DFT results

MS-PBEl gives Ti4FeRh (P4/mmm) (under uniaxial strain of -0.5% in the [110] direction) a mean atomic volume of 15 Å³ per atom. hybrid DFT (HSE06) predicts that LaSr3Pd (I4mm) (remark: without LO-TO splitting) has a highest phonon wavenumber at q = 0 (without LO–TO splitting) of 141 cm^-1. DFT (PBEsol) gives NaCaAs (F-43m) an E_form of -0.8 eV per atom. DFT (r2SCAN) predicts that CoPdNi4 (C2/m) (-1.5% uniaxial strain along [100]) has a DOS within ~0.2 eV of E_F of 0.986 states/eV per atom, a spin polarization near the Fermi level of -71.78 %, a maximum spin magnetic moment on a single atom of 2.028 μ_B, a strain energy E_s of 1.209 meV per atom and a uniaxial tensile stress (negative in compression) of -2.099 GPa. SOGGA11 predicts that Zr4TiTaN6 (Amm2) (remark: doubtful: it includes the strain energy of another functional's geometry) has an E_form of -1.6 eV per atom. hybrid DFT (HSE06) gives CaCu2Al (P6_3/mmc) a DOS within ~0.2 eV of E_F of 0.332 states/eV per atom. MACE-MPA-0 (machine-learned potential) predicts that B5AlSb3As3 (P3m1) (remark: without LO-TO splitting) has a highest phonon wavenumber at q = 0 (without LO–TO splitting) of 525 cm^-1. DFT (PBEsol) gives Co4Ni (Immm) ((100) in-plane biaxial strain of -1%) a magnetization M of 1.4 μ_B/atom. HSEsol predicts that Sr2PbSb2 (Cmc2_1) has a calculated lowest direct band-gap energy E_dir of 0.893 eV. MACE-MPA-0 (machine-learned potential) gives Nb5Ir4Pd (P4/mmm) an elastic constant C44 of 103.0 GPa, a Hill-averaged Poisson ratio of 0.318, a longitudinal sound speed in the polycrystalline material of 5.206 km s⁻¹, a speed of sound (shear waves, polycrystal) of 2.689 km s⁻¹ and a Debye temperature (elastic) of 353.8 K. TASK gives KLaIn2Cl6 (R3) a calculated lowest direct band-gap energy E_dir of 4.083 eV. v2-sregTM gives WNi3 (P6_3/mmc) ((11-20)-plane biaxial strain: +3.6%, cell clamped out of plane) a DOS within ~0.2 eV of E_F of 0.930 states/eV per atom. MACE-MPA-0 (machine-learned potential) predicts that Zr3Ti3CoSeS (P-6) has an elastic constant C44 of 79.15 GPa, a Hill-averaged Poisson ratio of 0.322, a longitudinal sound speed in the polycrystalline material of 5.881 km s⁻¹, a speed of sound (shear waves, polycrystal) of 3.014 km s⁻¹ and a Debye temperature (elastic) of 392.3 K. hybrid DFT (HSE06) gives BaSrRhH5 (Imm2) (under uniaxial strain of +2.4% in the [100] direction) (remark: doubtful) a directionally averaged hole effective mass (harmonic mean) of 1.552 m_0. EAM (force field) gives Co2Cu2Ni3 (R3m) an elastic constant C44 of 59.96 GPa, a Hill-averaged Poisson ratio of 0.302, a longitudinal sound speed in the polycrystalline material of 5.292 km s⁻¹, a speed of sound (shear waves, polycrystal) of 2.817 km s⁻¹ and a Debye temperature (elastic) of 418.5 K. rVV10 gives C4N5Se3 (P-1) a DOS within ~0.4 eV of E_F of 0.188 states/eV per atom. PET-OMat-S (machine-learned potential) gives ordered CdS0.75Te0.25 (Pm) a lowest optical-branch frequency at the BZ center (negative for an imaginary mode) of 30.44 cm^-1. MACE-MPA-0 (machine-learned potential) gives Sc4CoCu3 (P4/mmm) ((001) in-plane biaxial strain of -2.4%) a strain energy E_s of 9.012 meV per atom and a mean biaxial stress (tension positive) of -3.586 GPa. DFT (PBEsol) predicts that Nb2CuCS2 (P3m1) has a K_0 of 174 GPa. PET-OMAD-S (machine-learned potential) gives Pd2AuTe6 (P-31m) ((0001) in-plane biaxial strain of -2.4%) a strain energy E_s of 8.700 meV per atom and a mean biaxial stress (tension positive) of -2.325 GPa. r2SCAN+SOC predicts that Zr4Ti4ZnAg3 (I4mm) has a DOS within ~0.4 eV of E_F of 0.821 states/eV per atom. hybrid DFT (HSE06) predicts that LuAlH6 (R-3m) (cell parameters taken from NdAlH6) has a calculated lowest direct band-gap energy E_dir of 3.788 eV. rev-vdW-DF2 gives 1T-ZrTe2 (P-3m1) a DOS within ~0.2 eV of E_F of 0.339 states/eV per atom and a mean Fermi speed of 4.791 10⁵ m/s. r2SCAN+D3(BJ) predicts that AgS2TaO7 (Cmcm) ((100) in-plane biaxial strain of +0.8%) (remark: doubtful) has a conduction-band effective mass of 2.15 m_0.